Simulation summary

With HSE06+D3(BJ), we obtain for a 2D form of Pt3TeS2Se3 in Cm (2L) (remark: doubtful) an electron affinity of 4.08 eV.

With HSE03, we obtain for the (111) surface of PdTl2Cl6 in Fm-3m (11.2 Å film) an electron affinity of 5.45 eV.